First-principles data

[PBE] fluorite-type PtGa2 (remark: without LO-TO splitting): top zone-centre optical mode = 162 cm⁻¹
[PBEsol] marcasite RuP2 (remark: without LO-TO splitting): top zone-centre optical mode = 509 cm⁻¹
[PET-OMAD-S+D3(BJ) (machine-learned potential)] TaVO5 in Pmn21, No. 31, +1.6% biaxial strain in the (010) plane, other dimensions held (remark: without LO-TO splitting): top zone-centre optical mode = 961 cm⁻¹
[SevenNet-l3i5 (machine-learned potential)] ordered Sr0.5Ca0.5CuS2 in P4/mmm, No. 123 (remark: without LO-TO splitting): top zone-centre optical mode = 268 cm⁻¹
[Stillinger-Weber (force field)] ordered Hg0.5Zn0.5Se in P3m1, No. 156, -1% uniaxial strain along [0001] (remark: without LO-TO splitting): top zone-centre optical mode = 319 cm⁻¹
[PET-OMat-S (machine-learned potential)] B2 NiAl, +1.6% biaxial strain in the (111) plane, other dimensions held (remark: without LO-TO splitting): top zone-centre optical mode = 290 cm⁻¹
[PET-OMAD-S (machine-learned potential)] Al3P2As in P3m1, No. 156 (remark: without LO-TO splitting): top zone-centre optical mode = 452 cm⁻¹
[PET-OMat-S (machine-learned potential)] YAlPAs in R3m, No. 160 (remark: without LO-TO splitting): top zone-centre optical mode = 331 cm⁻¹
[PET-OMAD-S (machine-learned potential)] PbSn4S5 in I4/mmm (remark: without LO-TO splitting): top zone-centre optical mode = 206 cm⁻¹
[BLYP] RbBiO3 in Pm-3m, No. 221 (remark: without LO-TO splitting): top zone-centre optical mode = 396 cm⁻¹
[revPBE] SnIn in C2/m, No. 12, on the lattice of AgIn (remark: without LO-TO splitting): top zone-centre optical mode = 199 cm⁻¹
[SevenNet-0 (machine-learned potential)] ZrSi5C3Ge3 in P3m1, No. 156 (remark: without LO-TO splitting): top zone-centre optical mode = 805 cm⁻¹
[PBEsol] MnZn in Pm-3m, No. 221 (remark: not the ground state; without LO-TO splitting): top zone-centre optical mode = 251 cm⁻¹
[MACE-MPA-0 (machine-learned potential)] MnFeNi6 in P4/mmm, No. 123 (remark: without LO-TO splitting): top zone-centre optical mode = 265 cm⁻¹
[PET-OMat-S (machine-learned potential)] Na2O in Pn-3m, on the lattice of Ag2O (remark: without LO-TO splitting): top zone-centre optical mode = 546 cm⁻¹
[SevenNet-0 (machine-learned potential)] Nb2Se5 in Pmmn, No. 59 (remark: without LO-TO splitting): top zone-centre optical mode = 304 cm⁻¹
[PBE+rVV10L] TiN in Fm-3m, No. 225, on the lattice of HfN (remark: without LO-TO splitting): top zone-centre optical mode = 305 cm⁻¹
[PET-OMat-S (machine-learned potential)] PbSiCSn in Pmm2 (remark: without LO-TO splitting): top zone-centre optical mode = 847 cm⁻¹
[SevenNet-l3i5 (machine-learned potential)] Ta3Hf3C2N in P3, No. 143 (remark: without LO-TO splitting): top zone-centre optical mode = 495 cm⁻¹
[PBE] K2NiF4-type Ca2SiO4 (remark: without LO-TO splitting): top zone-centre optical mode = 694 cm⁻¹
[SevenNet-0 (machine-learned potential)] GeSi2 in P-3m1, +1% biaxial strain in the (0001) plane (remark: without LO-TO splitting): top zone-centre optical mode = 390 cm⁻¹
[PET-MAD-S 1.6 (machine-learned potential)] In5YN6 in P31m (remark: without LO-TO splitting): top zone-centre optical mode = 567 cm⁻¹
[PBEsol] NbMo in Cmmm, No. 65, at 16 GPa (remark: without LO-TO splitting): top zone-centre optical mode = 287 cm⁻¹
[PET-OMat-S (machine-learned potential)] FeNiP in Pm (remark: without LO-TO splitting): top zone-centre optical mode = 442 cm⁻¹